1. Ru5Co2(11-20) slab (R-3m), thickness t = 5.3 Å: GGA-PBEsol DOS within ~0.2 eV of EF 1.272 states/eV per atom, spin polarisation in the vicinity of the Fermi level -12.21 %, maximum atom-resolved spin moment 1.788 Bohr magnetons
2. YGaF6 (Fm-3m), (001) surface, 4.1 Å film: HISS calculated energy band gap 7.44 eV
3. V15Ru (Pm-3m), neutral V vacancy (site 2 of 4), 32-atom cell, Ru-rich: r2SCAN meta-GGA defect formation enthalpy ΔHf 2.23 eV
4. RhPtNi2Ge2 (P4mm), Al substituting for Ge (next to 4 Ni, 4 Pt and 1 Rh), 25% Al: DFT-LDA DOS within ~0.4 eV of EF 0.602 states/eV per atom
5. PtCoO2 (R-3m), Ni substituting for Co, 14.3% Ni: GGA-PBEsol DOS within ~0.4 eV of EF 0.312 states/eV per atom, spin polarisation in the vicinity of the Fermi level 23.11 %, total magnetization of the cell 1.216 Bohr magnetons, maximum atom-resolved spin moment 0.864 Bohr magnetons
6. CaY2O4 (Cmcm): r2SCAN meta-GGA density ρ 4.734 g cm⁻³, average nearest-neighbor distance 2.253 angstrom, unit cell dimension a 3.302 angstrom, cell parameter along the b axis 11.00 angstrom, length of lattice vector c 10.89 angstrom, average distance between Ca and its 6 nearest neighbours 2.492 angstrom
7. Ca2Ir2GaAl (C2/c), (001) surface, 6.2 Å film: BLYP DOS within ~0.2 eV of EF 0.527 states/eV per atom
8. In2Al5GaTeSe3S4 (Cm): r2SCAN+D3(BJ) average volume per atom 25.0 Å³ per atom
9. SrRu2P2 (I4/mmm), Ir substituting for Ru, 1 in 10: PET-OMat-S (machine-learned potential) energy of substitution -0.03 eV
10. dimanganese arsenide, (110)-oriented slab, ca. 8 Å thick, outermost manganese exchanged for copper: HSE06 hybrid DFT (remark: doubtful) workfunction 4.26 eV
11. Hf2NbWC4 (C2/m), (010) surface, 4.7 Å film: r2SCAN+SOC workfunction 3.84 eV
12. NiSb15Te12 (Cm): HSE06 hybrid DFT (remark: doubtful) maximum atom-resolved spin moment 0.000 Bohr magnetons
13. Ag6Zn6Sn (C2/m), neutral Ag vacancy (site 1 of 3), 26-atom cell, from the pure elements: r2SCAN+SOC defect formation enthalpy ΔHf 0.60 eV
14. Ti2Nb2CN3 (P4mm), neutral Nb vacancy defect (next to 4 C and 2 N), 32-atom supercell, elemental reference states: r2SCAN meta-GGA defect formation enthalpy ΔHf 3.27 eV
15. Mg2Zr2Zn (I4/mmm): MACE-MPA-0 (machine-learned potential) bulk modulus K 60 GPa
16. germanium nitride (I4_1/amd), Ru incorporated on the Ge sublattice (6-fold site), 1/12 substitution: r2SCAN meta-GGA unit cell dimension a 5.833 angstrom, length of lattice vector c 8.244 angstrom, mean dopant-site bond length (CN = 6) 2.040 angstrom, atomic volume change ΔΩ/Ω0 1.181 %
17. MgLaZn2In (I-4m2): r2SCAN meta-GGA unit cell dimension a 4.433 angstrom, length of lattice vector c 11.45 angstrom
18. NbV4Fe5 (P4/mmm): r2SCAN meta-GGA (remark: doubtful) bulk modulus K 122 GPa
19. IrRhNi2Al4(110) slab (P4/mmm), thickness t = 10.4 Å: HSE06 hybrid DFT workfunction 4.84 eV
20. Cr2MoCo5 (Cmmm): GGA-PBEsol transverse sound velocity vt of the polycrystalline aggregate 3.808 km s⁻¹, Debye temperature from elastic constants 571.3 K
21. NaSrLaBr6 (P3), neutral Na self-interstitial, 27-atom simulation cell: DD-RSH-CAM calculated largest Eg near the Fermi energy 5.161 eV, total magnetization of the cell 1 Bohr magnetons, maximum atom-resolved spin moment 0.204 Bohr magnetons
22. copper metasilicate (Pmma): optPBE-vdW (remark: not the ground state) maximum atom-resolved spin moment 0.642 Bohr magnetons
23. Mo2Ru3Ni(11-20) slab (P3m1), thickness t = 5.4 Å: r2SCAN+rVV10 DOS within ~0.2 eV of EF 1.134 states/eV per atom
24. Ti6ZnTe2 (P-62m), (10-10) surface, 12.2 Å film: r2SCAN meta-GGA DOS within ~0.2 eV of EF 1.196 states/eV per atom
25. PbHf2ZrO7 (P2_1/m): LAK (remark: doubtful: it includes the strain energy of another functional's geometry) ΔE_mix vs. P21/m PbZr3O7 and P21/m PbHf3O7 -1.465 meV/atom
26. La2Ir4GeAs3 (P-4m2), neutral La vacancy defect, 30-atom simulation cell: r2SCAN meta-GGA average outward relaxation of the first-neighbor shell around the defect -0.016 angstrom, largest host-atom relaxation distance 0.075 angstrom
27. TaV2W3 (P4/mmm), Nb incorporated on the W sublattice (next to 8 V and 6 W), 1/12 substitution: r2SCAN meta-GGA energy of substitution 0.25 eV
28. scandium(III) selenide(100) slab (P2_1/m), thickness t = 13.0 Å: revTPSS conduction band minimum below the vacuum level 5.46 eV
29. Ti3Ga(111) slab (Pm-3m), thickness t = 6.9 Å: HSE06 hybrid DFT calculated energy band gap 0.00 eV
30. CdAs2 (I4122), Pd substituting for Cd, 1 in 16: vdW-DF3-opt2 energy of substitution 0.80 eV
31. Al4InP3Sb2 (Imm2): r2SCAN meta-GGA hole eff. mass (directional harmonic avg.) 0.313 m_0, ΔE_mix vs. Imm2 In5P3Sb2 and Imm2 Al5P3Sb2 12.07 meV/atom
32. CdZnTe2 (P-4m2), neutral O interstitial, 32-atom simulation cell: r2SCAN+D3(BJ) calculated largest Eg near the Fermi energy 1.468 eV, calculated E_LUMO − E_HOMO 1.468 eV